r2SCAN+rVV10 on rescaled PBEsol geometries run on Rh (Fm-3m), step edge parallel to [001] between (110) terraces, no reconstruction, monolayer-high, from the (320) vicinal surface with 6.7 Å wide terraces (remark: run without spin, though a magnetic state lies lower; rough, as it depends on the slab's thickness; such dipoles came out smaller than the few measured ones) finished: step dipole moment per period (positive if it lowers the work function) = 0.010 D
DFT (PBEsol) run on Co (Fm-3m), step along [010] on the (100) surface, unreconstructed, one layer high, from the vicinal (501) surface with terraces 8.7 Å wide (remark: such dipoles came out smaller than the few measured ones) finished: step dipole moment per period (positive if it lowers the work function) = 0.181 D